Within DFT (PBE), TaNbC in P3m1 (ordered, space group P3m1, 50% unlike pairs) is found to have an electronic DOS in a window of about ±0.4 eV centered on the Fermi energy of 0.361 states/eV per atom. Within DFT (r2SCAN), Co3Ni2Si10 in I4/mmm (-1.6% biaxial strain in the (110) plane) is found to have an electronic DOS in a window of about ±0.4 eV centered on the Fermi energy of 0.200 states/eV per atom. Within DFT (PBEsol), Ni3B in Pnma (at 3 GPa) is found to have an electronic DOS in a window of about ±0.4 eV centered on the Fermi energy of 0.871 states/eV per atom. W<sub>3</sub>TiSe<sub>5</sub>Te<sub>3</sub> in Pm was studied in DFT-LDA, where its electronic DOS in a window of about ±0.4 eV centered on the Fermi energy equals 0.388 states/eV per atom. Within DFT (PBE), EuCo2Al9 in P6/mmm (at 5 GPa) (remark: doubtful) is found to have an electronic DOS in a window of about ±0.4 eV centered on the Fermi energy of 0.480 states/eV per atom and a spin polarisation in the vicinity of the Fermi level of 56.66 %. Within DFT (PBE), In2AlPSb2 in C2/m is found to have an electronic DOS in a window of about ±0.4 eV centered on the Fermi energy of 0.318 states/eV per atom. Within MS2, Nb<sub>4</sub>CoP in P4/mcc is found to have an electronic DOS in a window of about ±0.4 eV centered on the Fermi energy of 0.845 states/eV per atom. Ag<sub>2</sub>Ni<sub>3</sub>SbO<sub>8</sub> in R-3m was studied in DFT (PBEsol), where its electronic DOS in a window of about ±0.4 eV centered on the Fermi energy equals 0.451 states/eV per atom, its spin polarisation in the vicinity of the Fermi level equals 68.54 % and its maximum local spin moment equals 0.770 μ_B. Within DFT (PBEsol), Th<sub>2</sub>MnN<sub>3</sub> in C2/m is found to have an electronic DOS in a window of about ±0.4 eV centered on the Fermi energy of 0.412 states/eV per atom and a maximum local spin moment of 1.669 μ_B. Within DFT (PBE), WGe in P2<sub>1</sub>3 (in the unit cell of RuGe) is found to have an electronic DOS in a window of about ±0.4 eV centered on the Fermi energy of 0.568 states/eV per atom and a maximum phonon frequency at Γ (simulation cell) of 319.9 cm⁻¹. Within PBE+D3(BJ), TaW<sub>3</sub>S<sub>7</sub>Se in P3m1 ([1-100]–[0001] shear strain: +3%) is found to have an electronic DOS in a window of about ±0.4 eV centered on the Fermi energy of 0.176 states/eV per atom, an E<sub>strain</sub> of 0.920 meV/atom and a τ of 0.533 GPa. Zr<sub>4</sub>Co<sub>2</sub>In<sub>5</sub> in P2/m (+3% biaxial strain parallel to (001), zero out-of-plane strain) was studied in DFT (PBEsol), where its electronic DOS in a window of about ±0.4 eV centered on the Fermi energy equals 0.573 states/eV per atom, its E<sub>strain</sub> equals 21.91 meV/atom and its ⟨σ<sub>∥</sub>⟩ (tension positive) equals 5.808 GPa.